Computed values

We ran ωB97M-V//r²SCAN+rVV10 on the etch step (*O)2Si(OH)2 + H2O(g) + H2O(g) → (*O)Si(OH)3 + *OH + H2O(g) (H2O breaking the Si-O back bond, with a second H2O as the proton's relay; once the site has reacted with 1 H2O) on hydroxylated α-cristobalite SiO₂(101) surface with a single-silanol density of 4.9 OH/nm² (surface area of 1.63 nm² per cell) (remark: r2SCAN+rVV10 missed its lab check on barriers; a higher saddle may lie on the way) and found that its reaction barrier with respect to the adsorbed reactant is 1.33 eV, its apparent activation barrier relative to the separated reactants is 0.06 eV and its reverse barrier from the adsorbed products is 0.79 eV. When (3-aminopropyl)triethoxysilane adsorbed on amorphous Si3N4 with 4.3 NH2 and 4.3 NH per nm² (coverage 0.43 × 10¹⁴ cm⁻², molecular state) is calculated with r²SCAN+rVV10 (remark: one small patch, and a learned potential made the glass; the surface is metastable, as it has a lower form; a bond of the surface opens), the slab deformation energy is 2.09 eV, the adsorbate contribution to the deformation energy is 0.39 eV, the ΔE_int of the deformed adsorbate and slab is -3.75 eV and the change in nonlocal dispersion energy on adsorption is -0.64 eV. When a Ge_{Si}-Cᵢ pair in silicon-I (q = +1, point group Cs) is calculated with PBEsol at r²SCAN's lattice, the shortest C–Si bond length at the defect (64-site supercell, single k-point) is 1.779 Å. We ran transition-state theory on r²SCAN+rVV10 on MoO2Cl2 adsorbed on a full inhibitor layer of pyridine (bound by pyridine → C5H4N* + ½ H2; 4.5 per nm²) on clean TiN(100) surface (10 Pa gas pressure, 1.78 nm² cell) (remark: not checked against measurements; the adsorbed precursor is ionized, so this holds only at about one per cell; with estimated vibrations) and found that its log₁₀ of the equilibrium fractional surface coverage of the undissociated molecule at 400 °C, reactions excluded is -4.3. When the gas-phase dissociation SiMeI → SiMe + I is calculated with B2GP-PLYP-D3(BJ)//ωB97X-D3(BJ) (remark: not checked against measurements), the BDE at 0 K is 3.07 eV. When a surface O atom (bonded to 3 Hf; 2.2 Å below the surface's top heavy atom; one of 6 alike) of (-111) face of monoclinic-phase HfO₂ hydroxylated to 2.3 terminal and 2.3 bridging OH nm⁻² with 2.3 coadsorbed H₂O nm⁻² is calculated with r²SCAN+rVV10, the smallest bonded O–Hf distance is 2.05 Å and the longest O–Hf bond is 2.14 Å. When interstitial O in amorphous In-Ga-Zn oxide (In:Ga:Zn = 1:4:1) (at a site where it rests at charge 0 as a peroxide ion, with O bonded to In at 2.19 Å, In at 2.19 Å, and O bonded to Ga at 1.87 Å, In at 2.27 Å) is calculated with DFT-HSE06 (remark: a learned potential made the glass; not checked against measurements, and a related check on crystals missed; the RPA puts such levels lower in energy; one site in one model; includes a lasting rearrangement of the glass), the (2-/0) defect level below the bottom of the conduction band is 1.40 eV. We ran DFT-r2SCAN on F-43m InP containing 7.3×10²⁰ cm⁻³ of Te_P defects (3.7% of P sites) (neutral dopants in a periodic supercell, undoped r2SCAN+rVV10 lattice parameters) (remark: not checked against measurements) and found that its difference in Fermi level depth in the conduction band (with SOC minus without, undoped host, rigid bands, equal electron count) is -0.002 eV. When the first intermediate in the aqueous cleavage of the Si-N bond of Si(NH2)2F-NHSiH3 (a cluster model of silicon nitride) by HF2⁻ with NH4⁺ (3 further explicit waters, etchant at 1 mol/L, its parts already together, associative path; at this point: adduct) is calculated with B3LYP-D4/C-PCM, the Si–N_LG distance (LG: leaving group) is 1.723 Å. When wz-Zn₀.₆₇Mg₀.₃₃O with Ga and compensating vacancies on 12.5% and 6.25% of the cation lattice sites, respectively (fully relaxed, single Zn₂₃Mg₁₆Ga₆O₄₈ SQS, single domain) is calculated with r²SCAN+rVV10 (remark: this method missed its lab check), the d33 is 30.8 pm/V, the d31 is -12.2 pm/V, the d15 is -10.0 pm/V and the substrate-clamped piezoelectric response d33,f along c is 13.45 pm/V. We ran DD-r²SCAN + one-dimensional multiphonon theory with HSE06 coupling on the point defect Cᵢ in diamond-cubic germanium in Fd-3m (spin magnetic moments of 0 and 1 μB in charge states 0 and -1, respectively) (remark: the spin is unsure; a lower electronic state was found; the carrier changes its orbital on the way; one vibration describes it poorly; other routes probably dominate; such values missed their lab check badly, and real capture can be far faster) and found that its direct multiphonon hole capture cross-section at 300 K, charge state -1 is 1.2e-16 cm². When an O atom (bonded to 2 In and 2 Ga; 2.96 Å from the defect) at an O vacancy (charge 0; the missing O was bonded to 2 Ga and 1 Zn; nearest metals Ga at 1.6 Å, Zn at 1.6 Å, Ga at 1.7 Å, Zn at 3.1 Å and In at 3.3 Å) in a-InGaZnO₄ is calculated with HSE06 on r²SCAN geometries (remark: such values missed their lab check; a learned potential made the glass), the ¹⁷O QCC (C_Q) is 4.13 MHz. When the aqueous reaction H2SO4 + Si(OH)(OSiH3)3 → Si(OH)(OSiH3)2(OS(O)2(OH)) + SiH3(OH) (undissociated molecules at 1 mol/L in pure water, no explicit solvent) is calculated with DLPNO-CCSD(T)/CBS//B3LYP-D4 plus ωB97M-V/SMD solvation (remark: checked against only a few measurements), the free-energy change ΔG from reactants to products at 25 °C is 23.1 kJ mol⁻¹. When the gas-phase dissociative electron attachment e⁻ + Ta(NMe2) → Ta⁻ + NMe2 is calculated with r²SCAN-D4//ωB97X-D3(BJ) (remark: not checked against measurements; an atom's spin-orbit lowering may be too small), the thermodynamic threshold energy at 0 K is 3.48 eV. When CH₃C(O)CHCHCHCH* dissociation to CH₃C(O)CHCCHCH* + H* at the (111) surface of iridium is calculated with harmonic transition-state theory on optB88-vdW//rev-vdW-DF2 (remark: the same calculation in rev-vdW-DF2 missed its lab check on barriers), the log10(k_f/s⁻¹) at 200 °C is 8.8, the log10(k_f/s⁻¹) at 300 °C is 9.7, the log10(k_f/s⁻¹) at 400 °C is 10.3 and the log₁₀(k_−1/s⁻¹), reverse step, per site with θ = 1 for each reacting adsorbate, T = 300 °C is 6.4. We ran rev-vdW-DF2 on Rh(hfac)(CO)2 adsorbed on Rh(211) (hfac: hexafluoroacetylacetonate) and found that its Rh–O bond length in the adsorbate is 2.23 Å and its max. C-F bond length (adsorbate) is 1.36 Å. We ran rev-vdW-DF2 on SiHF* dissociation to SiH* + F* at the (111) surface of molybdenum and found that its d(F–Si) at the transition state for the bond being cleaved is 2.27 Å, its abs(ν_imag) at the TS, rigid slab is 165 cm⁻¹, its transition-state net Bader charge of the adsorbate is -0.94 e and its ΔZPE‡ (forward) is -0.03 eV. We ran DFT-HSE06 on polar orthorhombic (Pca21) HfO₂ with Dy on 6.25% of the cation sites and compensating vacancies on 1.56% of the O sites (0 GPa, Hf₃₀Dy₂O₆₃ quasirandom supercell, single configuration, single domain, 1-axis on the long axis, 3-axis on the polarization vector as defined from cubic fluorite) (remark: not checked against measurements) and found that its d33 is -1.6 pm/V, its d31 is -3.5 pm/V, its d32 is -1.7 pm/V, its d15 is -3.5 pm/V, its d24 is 5.5 pm/V and its substrate-clamped piezoelectric response d33,f along c is -3.10 pm/V. When the gas-phase abstraction WOCl4 + H → WOCl3 + HCl is calculated with transition-state theory with Eckart tunneling on ωB97M-V//ωB97X-D3(BJ) (remark: not checked against measurements; strong spin-orbit coupling is left out), the log10 of the high-pressure-limit rate constant (cm³ molecule⁻¹ s⁻¹) at 100 °C is -12.0, the log10 of the high-pressure-limit rate constant (cm³ molecule⁻¹ s⁻¹) at 200 °C is -11.6, the log10 of the high-pressure-limit rate constant (cm³ molecule⁻¹ s⁻¹) at 300 °C is -11.2 and the log10 of the high-pressure-limit rate constant (cm³ molecule⁻¹ s⁻¹) at 400 °C is -11.0. We ran ωB97X-D3(BJ) on the reactant complex of the gas-phase protolysis Pt(acac)2 + CH3OH → Pt(CH3O)(acac) + Hacac (singlet; Hacac: acetylacetone (enol), acac: acetylacetonate) and found that its entropy relative to the separated reactants at 298 K and 1 bar is -132.7 J/(mol K) and its net charge of the first reactant fragment from Hirshfeld population analysis is 0.07 e. We ran LC-ωPBE-D3(BJ)/SMD//B3LYP-D4 on the aqueous cleavage of the Ge-Si bond of Ge(OSiH3)(SiH3)2-SiH3 (a cluster model of SiGe under its native oxide) by water (3 further explicit waters, in pure water, direct path with no adduct) (remark: this method missed its lab check; ωB97M-V's barriers for Ge and SiGe are far above those from measured etch rates) and found that its maximum Gibbs energy rise from the reactants or any minimum to a later transition state at 25 °C is 173.3 kJ mol⁻¹ and its log10(k_Eyring/s⁻¹) per bond at 25 °C in pure water is -17.6. When gaseous BMe(OH)2 (name: dihydroxy(methyl)borane) is calculated with binary-encounter-Bethe (BEB) theory on Hartree-Fock orbitals with an ωB97M-V threshold (remark: not checked against measurements), the total electron-impact ionization cross section at the peak is 7.78 Å² and the incident electron energy at maximum ionization cross section is 88 eV. When N on O's site in amorphous In-Zn oxide (In:Zn = 2:1) (at an O site originally bonded to Zn at 1.96 Å, Zn at 2.04 Å, In at 2.13 Å, In at 2.20 Å, Fermi level at the conduction band minimum, against ½N2 and ½O2) is calculated with HISS (remark: a learned potential made the glass; not checked against measurements, and a related check on crystals missed; a single hole may be bound too weakly; one site in one model), the formation energy of the defect in the 0 charge state is 5.21 eV. We ran transition-state theory on rev-vdW-DF2//r²SCAN+rVV10 on the reaction ethanedithiol → C2H5S2* + H* (by C-H scission; ethanedithiol = 1,2-ethanedithiol) on bare (0001) face of ruthenium (10 Pa gas pressure, 1.01 nm² cell) (remark: this method missed its lab check on sticking probabilities; with estimated vibrations) and found that its log10 of the rate constant from the adsorbed state in s⁻¹ at 250 °C is 8.6.